Simulation summary

According to r2SCAN+rVV10, a neutral Pd vacancy (next to 4 Ge, 4 Ni, 4 Pd and 1 Si) in Pd2Ni2GeSi [P4mm] (24-atom cell, from the pure elements) has a formation enthalpy of 1.81 eV. At the r²SCAN level, a neutral titanium antisite on the indium site (Ti(In)) in Ti6InBi [Amm2] (supercell size: 32 atoms, reference: pure elements) shows a formation enthalpy of 0.89 eV. At the rev-vdW-DF2 level, a neutral platinum antisite on the selenium site (Pt(Se)) (next to 3 Sn) in SnPtSe4 [P-3m1] (supercell size: 24 atoms, reference: pure elements) shows a formation enthalpy of 0.89 eV. According to HSE06, a neutral calcium vacancy (Vac(Ca)) in Ca2VO3 [C2/m] (supercell size: 48 atoms, reference: pure elements) (remark: doubtful: it includes the strain energy of another functional's geometry) has a formation enthalpy of 3.82 eV. At the GGA-PBEsol level, a neutral arsenic vacancy (V(As)) (site 1 of 6) in AlBAs2 [P1] (supercell size: 24 atoms, reference: pure elements) shows a formation enthalpy of 2.60 eV. At the PET-OMat-S (machine-learned potential) level, a neutral gallium vacancy (V(Ga)) in FeCoGa2 [P4/mmm] (supercell size: 32 atoms, reference: pure elements) shows a formation enthalpy of 2.17 eV. At the r2SCAN+D3(BJ) level, a neutral Se vacancy (site 3 of 5) in TaSn2SSe5 [Cm] (27-atom cell, from the pure elements) shows a formation enthalpy of 1.63 eV. At the r2SCAN+SOC level, a neutral copper antisite on the magnesium site (Cu(Mg)) in Mg2YCu9 [C2/m] (supercell size: 36 atoms, reference: pure elements) (remark: doubtful: it includes the strain energy of another functional's geometry) shows a formation enthalpy of 0.87 eV. At the r²SCAN level, a neutral Pb vacancy (site 2 of 4) in Mg3Pb5S8 [Amm2] (32-atom cell, from the pure elements) (remark: doubtful) shows a formation enthalpy of 2.11 eV. According to SCAN+rVV10, a neutral sulfur vacancy (V(S)) (next to 1 Mg and 3 Zn) in Mg3Zn3S2Te4 [Cm] (supercell size: 36 atoms, reference: pure elements) (remark: doubtful: it includes the strain energy of another functional's geometry) has a formation enthalpy of 4.02 eV. At the mBEEF level, a neutral native sulfur interstitial (S(i)) in Ga2STe2 [Imm2] (supercell size: 35 atoms, reference: pure elements) (remark: doubtful: it includes the strain energy of another functional's geometry) shows a formation enthalpy of 1.30 eV. According to r²SCAN, a neutral magnesium vacancy (V(Mg)) (site 3 of 4) in Mg4CdTe5 [Cm] (supercell size: 30 atoms, reference: pure elements) has a formation enthalpy of 4.41 eV. At the r²SCAN level, a neutral selenium vacancy (V(Se)) (site 1 of 3) in Hf2Se3Te [C2/m] (supercell size: 24 atoms, reference: pure elements) (remark: doubtful: it includes the strain energy of another functional's geometry) shows a formation enthalpy of 4.11 eV. At the GGA-PBEsol level, a neutral niobium vacancy (V(Nb)) in ZrNbSi2As2 [P4mm] (supercell size: 24 atoms, reference: pure elements) shows a formation enthalpy of 4.07 eV. According to HSE06, a neutral platinum vacancy (V(Pt)) in W2RuPt [I4/mmm] (supercell size: 32 atoms, reference: pure elements) (remark: doubtful: it includes the strain energy of another functional's geometry) has a formation enthalpy of 5.00 eV. According to GGA-PBEsol, a neutral antimony antisite on the indium site (Sb(In)) (next to 1 As and 3 Sb) in In2Al4AsSb5 [P1] (supercell size: 24 atoms, reference: pure elements) has a formation enthalpy of 1.26 eV. At the MACE-MPA-0 (machine-learned potential) level, a neutral hafnium antisite on the ruthenium site (Hf(Ru)) in HfRu2FeC [P4/mmm] (supercell size: 30 atoms, reference: pure elements) shows a formation enthalpy of 0.14 eV. At the GGA-PBEsol level, a neutral Cu vacancy (6-fold site) in LaCu5 [F-43m] (24-atom cell, La-rich) shows a formation enthalpy of 0.65 eV. According to GGA-PBEsol, a neutral tellurium vacancy (V(Te)) (next to 2 La and 4 Sr) in SrLa4Te5 [I4/mmm] (supercell size: 30 atoms, reference: pure elements) has a formation enthalpy of 3.93 eV. According to r²SCAN, a neutral Cd-on-Te antisite (site 1 of 2) in Cd5S3Te2 [Cm] (30-atom cell, from the pure elements) has a formation enthalpy of 2.84 eV. According to r2SCAN+D3(BJ), a neutral strontium vacancy (V(Sr)) in Sr2HfPtO6 [C2/m] (supercell size: 30 atoms, reference: pure elements) has a formation enthalpy of 8.52 eV. At the r²SCAN level, a neutral La vacancy (site 1 of 2) in La2ScZrAs4 [P2/m] (32-atom cell, from the pure elements) shows a formation enthalpy of 4.47 eV. According to GGA-PBEsol, a neutral oxygen vacancy (V(O)) (next to 1 Ni and 2 U) in beta-UNiO4 (supercell size: 24 atoms, reference: pure elements) has a formation enthalpy of 3.30 eV. At the HSE06 level, a neutral calcium vacancy (V(Ca)) (14-fold site) in Ca5InSi2 [Fmmm] (supercell size: 32 atoms, reference: pure elements) (remark: doubtful: it includes the strain energy of another functional's geometry) shows a formation enthalpy of 2.02 eV. According to LDA, a neutral lanthanum antisite on the indium site (La(In)) (12-fold site) in LaCoIn5 [P4/mmm] (supercell size: 28 atoms, reference: pure elements) (remark: doubtful: it includes the strain energy of another functional's geometry) has a formation enthalpy of 0.88 eV. According to PET-OMat-S+D3(BJ) (machine-learned potential), a neutral hafnium vacancy (V(Hf)) in MgHfNi2Bi2 [Fdd2] (supercell size: 24 atoms, reference: pure elements) has a formation enthalpy of 2.42 eV. At the GGA-PBEsol level, a neutral tin vacancy (V(Sn)) in TiMoSn [I4/mmm] (supercell size: 30 atoms, reference: pure elements) shows a formation enthalpy of 1.87 eV. At the r²SCAN level, a neutral antimony vacancy (V(Sb)) (next to 2 Al and 2 Ga) in GaAlSb2 [P-4m2] (supercell size: 48 atoms, reference: pure elements) shows a formation enthalpy of 3.64 eV. At the r2SCAN+rVV10+SOC level, a neutral niobium antisite on the tantalum site (Nb(Ta)) in TaNbRu5Co [P4/mmm] (supercell size: 32 atoms, reference: pure elements) shows a formation enthalpy of 0.25 eV. According to GGA-PBEsol, neutral oxygen at an interstitial site (O(i)) in In2Ga3Al3Sb8 [P1] (supercell size: 32 atoms, reference: pure elements) has a formation enthalpy of -2.23 eV. According to LDA, a neutral F interstitial in BSiPN4 [R3] (49-atom cell, from the pure elements) (remark: doubtful: it includes the strain energy of another functional's geometry) has a formation enthalpy of -1.79 eV. According to r²SCAN, a neutral Al vacancy in TiTa5Al2C4 [P-3m1] (48-atom cell, from the pure elements) (remark: doubtful) has a formation enthalpy of 3.50 eV.